With r²SCAN, we obtain for ThHg2 in P6_3/mmc, hexagonal a heat of formation of -0.36 eV per atom.
With r²SCAN, we obtain for SrPd2Zn9 in I4_1/amd, tetragonal a heat of formation of -0.36 eV per atom.
Calculations on LuNiRu in Imma with r²SCAN yield a heat of formation of -0.42 eV per atom.
With r2SCAN+rVV10, we obtain for La2Te2S in Pnma a heat of formation of -2.01 eV per atom.
With r²SCAN, we obtain for Y4Ti3O12 in R-3 a heat of formation of -3.63 eV per atom.
Calculations on SrMg6Si2 in P4/mmm with r²SCAN yield a heat of formation of -0.19 eV per atom.
Calculations on HfZrN in P3m1 with r²SCAN yield a heat of formation of -1.36 eV per atom.
With r²SCAN, we obtain for Ca2Pd9Ge3 in C2/c, monoclinic a heat of formation of -0.66 eV per atom.
Calculations on Mg3Ni3MnO8 in C2/m, monoclinic with r2SCAN+U yield a heat of formation of -2.12 eV per atom.
With r²SCAN, we obtain for NaZn12 in I4/mmm, tetragonal a heat of formation of -0.03 eV per atom.
With r2SCAN+rVV10, we obtain for Ti8ON7 in Fm-3m a heat of formation of -2.13 eV per atom.
Calculations on Li2ZnSiO4 in Pmn21 (no spin) with r²SCAN yield a heat of formation of -2.50 eV per atom.
With r²SCAN, we obtain for Ag8GaAl2 in P2_1/m, monoclinic a heat of formation of -0.02 eV per atom.
Calculations on Tl3NbTe4 in I-43m, cubic with r2SCANh yield a heat of formation of -0.45 eV per atom.
With r2SCAN+rVV10, we obtain for La3MgO in Pm-3m, cubic a heat of formation of -1.33 eV per atom.
With r²SCAN, we obtain for Ba4ZnO in Cmcm, orthorhombic a heat of formation of -0.96 eV per atom.
Calculations on Sb3PSe6 in P2_1/m, monoclinic with HSE06+D3 yield a heat of formation of -0.14 eV per atom.
Calculations on Ruddlesden-Popper distrontium titanate (no spin) with r²SCAN yield a heat of formation of -3.35 eV per atom. Experimentally, Sr2TiO4 (I4/mmm) has a formation enthalpy of -2287.4 kJ/mol (298 K).
With r2SCAN+rVV10, we obtain for Mg2HgCdSe4 in I-4 a heat of formation of -0.96 eV per atom.
With r²SCAN, we obtain for B3 zinc monoxide a heat of formation of -1.62 eV per atom. Experimentally, ZnO (P63mc) has a formation enthalpy of -348.28 kJ/mol (298.15 K).
With HSE06+D3, we obtain for Ga36Se35S in P3m1, trigonal a heat of formation of -0.67 eV per atom.
Calculations on Zr2Co12Si7 in P-6, hexagonal with r²SCAN yield a heat of formation of -0.49 eV per atom.
Calculations on Ag7CuZn16Ga8S32 in I-42m, tetragonal with r2SCANh yield a heat of formation of -0.85 eV per atom.
With r2SCAN+rVV10, we obtain for Zr8O2N in P-3m1, trigonal a heat of formation of -1.42 eV per atom.
Calculations on Ca3Ga4O9 in Cmm2, orthorhombic with HSE yield a heat of formation of -2.42 eV per atom.
With r²SCAN, we obtain for Mn2FeAl3 in C2/m, monoclinic a heat of formation of -0.29 eV per atom.
With r2SCANh, we obtain for Hf7Ge(CN2)16 in C2, monoclinic a heat of formation of -0.52 eV per atom.
With r2SCAN+rVV10, we obtain for WTeO6 in P21/c a heat of formation of -1.65 eV per atom.
With r2SCAN+rVV10, we obtain for ordered In0.875Al0.125Sb in F-43m, cubic a heat of formation of -0.20 eV per atom.
With r2SCAN+rVV10, we obtain for RbPtSn2 in Cmcm, orthorhombic a heat of formation of -0.47 eV per atom.
With r²SCAN, we obtain for MgMnAlS4 in Imma, orthorhombic a heat of formation of -1.23 eV per atom.
With r²SCAN, we obtain for Mn2Pd5In in P4/mmm, tetragonal a heat of formation of -0.53 eV per atom.